At the r2SCAN, from the Fermi surface level, PaRuSn (C2/m) shows a direction-averaged plasma frequency of 0.42 eV.
At the r2SCAN, from the Fermi surface level, CuNiMnGe$_{2}$ (Pmma) shows a direction-averaged plasma frequency of 4.78 eV.
At the r2SCAN, from the Fermi surface level, Cu$_{2}$Sr$_{2}$O$_{5}$ (Pbam) shows a direction-averaged plasma frequency of 1.48 eV.
According to r2SCAN, from the Fermi surface, Cu4Se3S (P-43m) has a direction-averaged plasma frequency of 4.90 eV.
At the r2SCAN+rVV10, from the Fermi surface level, GaPt$_{2}$Fe$_{3}$ (Cmmm) shows a direction-averaged plasma frequency of 5.76 eV.
According to r2SCAN, from the Fermi surface, Ca2Pt2Cd (Immm) has a direction-averaged plasma frequency of 4.97 eV.
According to r2SCAN+rVV10, from the Fermi surface, Pt$_{3}$IrSrBa$_{3}$ (P6$_{3}$/mmc) has a direction-averaged plasma frequency of 2.69 eV.
According to r2SCAN, from the Fermi surface, IrPa$_{3}$ (I$\bar{4}$2m) has a direction-averaged plasma frequency of 2.05 eV.
At the r2SCAN, from the Fermi surface level, Mo$_{7}$V$_{5}$P$_{4}$ (C2) shows a direction-averaged plasma frequency of 1.85 eV.
At the r2SCAN+rVV10, from the Fermi surface level, HfScI$_{6}$ (P$\bar{3}$1m) shows a direction-averaged plasma frequency of 1.74 eV.
At the PBE, from the Fermi surface level, ThB$_{2}$C (Pmma) shows a direction-averaged plasma frequency of 3.62 eV.
According to r2SCAN, from the Fermi surface, Pt$_{3}$La$_{4}$Si (Pmn2$_{1}$) has a direction-averaged plasma frequency of 1.54 eV.
According to r2SCAN, from the Fermi surface, MnZrSi (Pnma) has a direction-averaged plasma frequency of 1.28 eV.
At the r2SCAN+rVV10, from the Fermi surface level, Ga$_{2}$Ag$_{7}$Ti$_{3}$ (P4/mmm) shows a direction-averaged plasma frequency of 4.55 eV.
According to r2SCAN, from the Fermi surface, Sc2FeH2 (I4/mmm) has a direction-averaged plasma frequency of 3.46 eV.
According to r2SCAN, from the Fermi surface, BaTi3Bi4 (Fmmm) has a direction-averaged plasma frequency of 2.27 eV.